Computed values

## rhombohedral YBiSe3 (space group No. 160), wavelength: 850, thickness: 1500, diameter: 30, bias: 3, gap: HSE06, bands: hse06, hole mobility: 10, shift: 0.45
HSE06, with r²SCAN's spin-orbit correction and a shift set by hand results
remark: with an input set by hand
computed photodiode band gap: 1.21 eV

## AgZn2BO4 (space group I-42m), wavelength: 280, thickness: 2000, diameter: 50, bias: 3, gap: HSE06, bands: semilocal
HSE06, with r²SCAN's spin-orbit correction results
computed photodiode band gap: 2.05 eV

## monoclinic BeSiAsP (space group No. 9)
HSE06, with r²SCAN's spin-orbit correction results
computed photodiode band gap: 1.66 eV

## spinel CdIn2S4
HSE06, with r²SCAN's spin-orbit correction results
computed photodiode band gap: 2.29 eV

## monoclinic Ba2LaAg5Se6 (space group No. 12)
HSE06, with r²SCAN's spin-orbit correction results
computed photodiode band gap: 1.98 eV

## monoclinic Pb3MoO6 (space group No. 15)
HSE06, with r²SCAN's spin-orbit correction results
computed photodiode band gap: 3.06 eV

## cubic HgIn2O4 (space group No. 227), wavelength: 610, thickness: 2000, diameter: 50, bias: 3, gap: HSE06, bands: semilocal, hole mobility: 20
HSE06, with r²SCAN's spin-orbit correction results
remark: with an input set by hand
computed photodiode band gap: 1.55 eV

## AgCdAlTe3 (space group Cm), wavelength: 540, thickness: 2000, diameter: 50, bias: 3, gap: HSE06, bands: semilocal
HSE06, with r²SCAN's spin-orbit correction results
computed photodiode band gap: 1.21 eV